First-principles data

Formula	Space group	System	Functional	Remark	Result
Si	Fd3̄m	ruthenium interstitial at the 90° Shockley partial, Burgers vector 1/6⟨112⟩, line along ⟨110⟩, glide plane (111), core structure: glide set, with the single-period reconstruction, one defect per 15.4 Å of line	r2SCAN	-	distance between Ru and its closest neighboring atom at the core, charge 0 2.30 Å; net atomic charge of Ru at the dislocation core from Löwdin population analysis, charge state 0 0.12 e; distance of the lowest-energy site from the dislocation core centre, charge state 0 1.5 Å; excess Voronoi volume, in the undecorated dislocation core, of the lowest-energy site for defect charge 0 -1.7 %
baddeleyite-type HfO₂	-	W–Ba complex (W_Hf–Ba_Hf), charge -1, spin 1/2, about C1 symmetry, nucleus: Hf with 7 O at 2.04 to 2.30 Å, 3.4 Å from the atom with the most spin	HSE06	-	N↑ − N↓ in the atom's Voronoi cell 0.005 electrons; PAW-sphere s spin population of the atom 0.001 electrons; integrated p spin density inside the atomic PAW sphere 0.001 electrons; Nd↑ − Nd↓ in the atom's PAW sphere 0.004 electrons
bare α-Al2O3(0001)	-	surface Al atom (bonded to 3 O, and to F of the adsorbate; 0.3 Å above the adsorbate-free surface's top heavy atom; one of 3 alike) beside intact adsorbed TaF5, coverage 0.73 per nm²	r2SCAN ΔSCF on r2SCAN+rVV10 geometries	its lab check passed, but had no case like this; its calibration, in a metal, may not carry over	Al 2p3/2 BE (vs. E_vac of the adsorbate-free surface, one-point calibration to experiment) 79.29 eV
gas-phase conversion of WF₆ to W(PH₂)F₅ via protonolysis by PH₃ with release of HF	-	-	r2SCAN-D4//ωB97X-D3(BJ)	the same calculation in ωB97M-V missed its lab check on transition metals' reaction enthalpies	heat of reaction ΔH at 298 K 145.0 kJ/mol
C	P6₃/mmc	graphite-like structure, under pure shear stress on (101̄0) along [1̄21̄0]	r2SCAN+rVV10	past the first instability in r2SCAN+rVV10	lowest Christoffel eigenvalue ρv² over all propagation directions at 1.4% shear strain -2.0 GPa; lowest Christoffel eigenvalue ρv² over all propagation directions at 3.5% shear strain -11.8 GPa; lowest Christoffel eigenvalue ρv² over all propagation directions at 7% shear strain -28.2 GPa; lowest Christoffel eigenvalue ρv² over all propagation directions at 14% shear strain -59.8 GPa; lowest Christoffel eigenvalue ρv² over all propagation directions at 21% shear strain -87.8 GPa; lowest Christoffel eigenvalue ρv² over all propagation directions at 28% shear strain -105.0 GPa
zinc at a Σ7 (321)[1̄11] symmetrical tilt grain boundary in body-centered cubic molybdenum	-	substitutional solute on the Mo site, 2.69 atoms nm⁻²	PBEsol + Landauer transport	the same calculation in r2SCAN missed its lab check on pure metals' clean boundaries; may not be converged	segregation-induced change in GB specific resistance 0.242 fΩ m²; Sharvin-corrected specific resistance 0.981 fΩ m²; electron reflection coefficient R (mean) 54.7 %; G/A (Landauer) 0.5579 ×10¹⁵ S/m²
a-Al₂O₃-coated a-InGa₃Zn₂O₈	-	Al atom (bonded to 4 O at 1.79 to 2.11 Å and 1 N at 1.84 Å; bonded to the added N; 3.6 Å into the amorphous Al2O3 from the interface) at an O vacancy with added N (charge -1; 5.4 Å into the amorphous Al2O3 from the interface) in a stack	PBEsol ΔSCF on HSE06 geometries	atoms' shifts narrowly missed their lab check; one small model of the interface; includes a wider rearrangement of the stack; the frozen core made Al's shifts 12% off in test molecules	Al 2p CLS vs. mean BE inside defect-free a-Al₂O₃ -0.20 eV; ΔE_init(Al 2p) relative to the mean binding energy inside defect-free a-Al₂O₃ -0.06 eV; core-hole screening part of the aluminum 2p XPS peak shift from the mean position inside the defect-free amorphous Al₂O₃ layer -0.14 eV
an O vacancy with 2 N in place of 2 O beside it near the interface of Al2O3 on Si(001)	-	0.2 Å into the amorphous Al2O3 from interface 1, the upper (001) face of Si against Al2O3	HISS	one site in one model; a metastable level in HSE06; its rebonding leaves an atom further out short of a bond; its depth differs with its charge; the same calculation in HSE06 missed its lab check	thermodynamic charge-state transition energy (+1/0) from the top of the silicon valence band 0.71 eV; thermodynamic charge-state transition energy (0/-1) from the top of the silicon valence band 0.58 eV
ZrSi₂	Cmcm	Pt diffusion by exchange with a vacancy, replacing Si, paired with a vacancy on the Si sublattice, axis lengths c < a < b, element-rich limits from the pure elements or spontaneous vacancy formation, ignoring other compounds	optB86b-vdW on r2SCAN geometries	the same calculation in r2SCAN missed its lab check; diffusion in real samples may be far faster	Ea for diffusion, equilibrium cv, Zr-rich 1.98 eV; Ea for diffusion, equilibrium cv, Si-rich 2.98 eV
free-standing (001) slab of monoclinic (P21/c) HfO₂ with 6 cation layers	-	(2×1) surface supercell, unpassivated, 1 Al_Hf + 1 F_O per 53 Å², dopants in the central layers	r2SCAN+rVV10	not checked against measurements	mean doping-induced bond-vector change in cation layer 1 from the surface, averaged over both faces 0.03 Å; mean doping-induced bond-vector change in cation layer 2 from the surface, averaged over both faces 0.06 Å; mean doping-induced bond-vector change in cation layer 3 from the surface, averaged over both faces 0.14 Å
COH_ads on iridium (100)	-	-	RPBE//rev-vdW-DF2	the same calculation in rev-vdW-DF2 missed its lab check	formation energy relative to CH₄(g), H₂O(g) and H₂(g) 1.35 eV
an O vacancy near the interface of SiO2 on Si0.75Ge0.25(110) strained to Si	-	0.3 Å into the amorphous SiO2 from interface 1, at a site bonded to 2 Si	HSE06	one site in one model; one charge is only metastable; includes a wider rearrangement of the stack; this method missed its lab check	thermodynamic charge-state transition energy (0/-2) measured from the valence band top of amorphous SiO₂ 5.60 eV; EC − Et (0/-2, a-SiO₂) 1.87 eV; Fermi level position above the Si₀.₇₅Ge₀.₂₅ VBM where the stable charge state changes between -1 and -2 0.96 eV; Ec − E(-1/-2), Si₀.₇₅Ge₀.₂₅ -0.07 eV; thermodynamic charge-state transition energy (-1/-2) measured from the valence band top of amorphous SiO₂ 4.77 eV; EC − Et (-1/-2, a-SiO₂) 2.70 eV
sinoite (Si₂N₂O)	-	P–F complex (P_Si–F_O), charge +1, spin 1/2, about C1 symmetry, nucleus: N with 1 P at 1.64 Å and 2 Si at 1.76 to 1.77 Å, 1.64 Å from the atom with the most spin	r2SCAN on HSE06 geometries	-	¹⁴N NQCC -2.63 MHz; N↑ − N↓ in the atom's Voronoi cell 0.099 electrons
CH₃CH₂I(ads) → CH₂CH₂I(ads) + H(ads) on Ru(0001) at a Cl precoverage of 5.9 nm⁻²	-	supercell area of 1.02 nm²	rev-vdW-DF2	the barrier may be too high, as the path starts above the reactants' lowest state	dTS(C-H), breaking bond 1.59 Å; magnitude of the imaginary frequency at the transition state in the rigid-slab approximation 897 1/cm; net atomic Bader charges summed over the adsorbate in the transition state 0.06 e; ΔZPE‡ (forward) -0.16 eV
Co–CH₃NC(CH₃)NCH₂ bond scission in Co(CH₃NC(CH₃)NCH₂)(Me-amd)* yielding Co(Me-amd)* + CH₃NC(CH₃)NCH₂* on CoSi₂(110) with Co/Si termination	-	Me-amd: N,N'-dimethylacetamidinate	harmonic transition-state theory on RPBE//rev-vdW-DF2	-	log10 of the rate constant of the forward reaction in s⁻¹ at 200 °C 13.0; log10 of the rate constant of the forward reaction in s⁻¹ at 300 °C 13.1; log10 of the rate constant of the forward reaction in s⁻¹ at 400 °C 13.1; log10 of the reverse rate coefficient in s⁻¹ per surface site at 300 °C, for unit coverages of the reacting species -13.1
individual Sn adatom at the Ag(111) B-step with triangular microfacets	-	-	PBEsol	the same calculation in r2SCAN+rVV10 missed its lab check on metal adatoms; the adatom is metastable, as it's lower once it enters or rearranges the surface	ΔE_ads at the bottom of the step, from the free atom (negative for exothermic adsorption) -4.078 eV
amorphous multicomponent oxide with In, Ga and Zn cations in a mole ratio of 2:3:1	-	O atom (neighbours Ga at 1.87 Å (which has 4 O), Ga at 1.90 Å (5 O), In at 2.16 Å (3 O); 2.65 Å from the defect) at an O vacancy with one H 2.3 Å away (charge 0; as H on metal; the missing O was bonded to 2 In and 1 Ga; the metals nearest to the vacant site are Ga at 1.7 Å, In at 1.8 Å, In at 2.5 Å, Ga at 2.9 Å and Zn at 3.1 Å)	HSE06 on r2SCAN geometries	a learned potential made the glass; this form is never the stable one in HSE06	integrated s spin density within the atom's PAW sphere 0.007 electrons; p component of the local spin magnetization in the PAW sphere 0.034 electrons
the aqueous conversion of [Ta(C2H4O2)(OH)4]⁻ (distorted octahedral, singlet, ligand bound by 2 alcohol O) to [TaO(C2H5O2)(OH)3(H2O)]⁻ (octahedral, singlet, ligand bound by 1 alcohol O, protonated at alcohol O)	-	balanced by liquid water; ligand, in any protonation state: ethylene glycol	LC-ωPBE-D3(BJ)/SMD//B3LYP-D4 with no outer waters	not checked against measurements	standard Gibbs energy change (ΔG°, 25 °C) 27.8 kJ/mol
rhombohedral LaAlO3	R-3c	Ag on Al's site	r2SCAN with HSE06 band edges	such peaks were too low in GaN	emission peak energy for radiative electron capture in charge state 0 1.68 eV
beryllium and hafnium co-doped zinc blende AlN, 8.33 at.% Be and 8.33 at.% Hf on the cation sublattice	-	zero stress, one Al₄₀Be₄Hf₄N₄₈ special quasirandom structure (SQS)	HSE06 on r2SCAN+rVV10 geometries	this method missed its lab check	calculated VBM–CBM gap (counting any defect levels) 3.68 eV
clean (100) surface of TiN	-	Br atom (bonded to Ti, and to Ti of the surface; one of 4 alike) of intact adsorbed TiBr4, adsorption density 0.86 nm⁻²	RPBE ΔSCF on r2SCAN+rVV10 geometries	not checked against measurements	Br 3d5/2 binding energy shift relative to Br bonded to Ti in gas-phase TiBr₄ (work function of the adsorbate-free surface added) -3.87 eV
hydroxylated (0001) slab of wurtzite ZnO (bridging OH: 5.6 nm⁻²)	-	O atom (in HOZn; bonded to H and Zn, and to Zn of the surface) of the adsorbed product of the step O-ZnMe* + H2O → O-Zn(OH)* + CH4 (earlier: ZnMe2 binds at O-H and loses Me as CH4), adsorption density 0.92 nm⁻²	r2SCAN ΔSCF on r2SCAN+rVV10 geometries	its lab check passed, but had no case like this; the slab has an unscreened polarization field; the product may have lower forms	relaxation contribution to the O 1s chemical shift with respect to the substrate peak 1.09 eV
(111) face of bare gold	-	ordered monolayer of the alkyne C8H6 (R-C≡CH → RCC* + ½ H2, R = phenyl), grafting density 4.58 molecules/nm², 2 per simulation cell	r2SCAN+rVV10 on rev-vdW-DF2 geometries	this kind of calculation missed its lab check; such changes were mostly too negative; without the herringbone reconstruction	Φ_coated − Φ_uncoated -2.00 eV
bare cubic TaN(100), distorted	-	C atom (bonded to H and 2 C; C-C 1.37 to 1.46 Å) of intact adsorbed Pt(MeCp)Me3, coverage 0.65 per nm²	PBEsol ΔSCF on r2SCAN+rVV10 geometries	not checked against measurements; the thin slab distorts; the surface is metastable, as it has a lower form; partly dissociated, with a bond stretched by over 18%; the slab is probably too thin, so it may be 0.4 eV off	core-level C 1s binding-energy shift (relative to C bonded to H, 2 C and Pt in gaseous Pt(MeCp)Me3, 1.43, 1.43 and 2.33 Å from its heavy neighbours, after adding the adsorbate-free surface's work function) -2.29 eV